Calculations on hcp Ag (P63/mmc, hexagonal) ([11-20], [0001] shear strain component = +1.5%) with PET-OMAD-S (machine-learned potential) yield an energy relative to the unstrained cell of 0.459 meV/atom and a shear stress of 0.548 GPa.

With r²SCAN, we obtain for Sn2OFBr (Cmme, orthorhombic) ([010], [001] shear strain component = +3.6%) an energy relative to the unstrained cell of -1.357 meV/atom and a shear stress of 0.203 GPa.

With MACE-MPA-0+D3(BJ) (machine-learned potential), we obtain for chalcopyrite CuGaTe2 (-3% [110] uniaxial strain) an energy relative to the unstrained cell of 5.081 meV/atom and a uniaxial stress, positive in tension of -1.994 GPa.

Calculations on In4As3Sb (R3m, rhombohedral) ((0001) plane strained biaxially by -0.5%) with r²SCAN yield an energy relative to the unstrained cell of 0.525 meV/atom and a mean in-plane stress, positive in tension of -0.563 GPa.

With MACE-MPA-0 (machine-learned potential), we obtain for NiWO4 (P2/c, monoclinic) ((010) biaxial strain, ε_∥ = +1.5%, ε_⊥ = 0) (remark: not the ground state) an energy relative to the unstrained cell of 5.345 meV/atom and a mean in-plane stress, positive in tension of 4.886 GPa.

Calculations on InGaAl2N4 (P-42m, tetragonal) ((001) biaxial strain, ε_∥ = +2%, ε_⊥ = 0) with PBEsol+D3(BJ) yield an energy relative to the unstrained cell of 10.79 meV/atom and a mean in-plane stress, positive in tension of 7.642 GPa.

With SevenNet-l3i5 (machine-learned potential), we obtain for IrNi5 (Cmmm, orthorhombic) ((010) plane strained biaxially by -2.25%) an energy relative to the unstrained cell of 9.162 meV/atom and a mean in-plane stress, positive in tension of -6.011 GPa.

With GGA-PBEsol, we obtain for Mg2PbS3 (P-3m1) (+2% biaxial strain in the (0001) plane) an energy relative to the unstrained cell of 5.776 meV/atom and a mean in-plane stress, positive in tension of 2.303 GPa.